DFT results

When Mo on Sn's site in rutile SnO2 [P42/mnm] (charge +1, spin 1/2, about D2h symmetry, nucleus: Sn with 6 O at 2.06 to 2.11 Å, 3.73 Å from the atom with the most spin, mean of 4 alike) is calculated with r2SCAN on HSE06 geometries (remark: the isotropic part lacks core polarization), the ¹¹⁹Sn isotropic hyperfine parameter is -165 MHz and the anisotropic part (A∥ − a)/2 of the ¹¹⁹Sn hyperfine interaction is -5.23 MHz.